DFT results

GaBNP (P-6m2, #187), +0.8% uniaxial strain along [11-20] by revPBE+D3(BJ) -> volume 14.2 Å³ per atom
ordered GaP0.25As0.5Sb0.25 (I-42m, #121) by DFT-PBEsol -> volume 23.3 Å³ per atom
TbPr2MnB7 (Cmcm, #63) by DFT-PBE -> volume 12.5 Å³ per atom
ordered ZnTe0.5S0.25Se0.25 (P1, #1) by PET-OMat-S (machine-learned potential) -> volume 25.6 Å³ per atom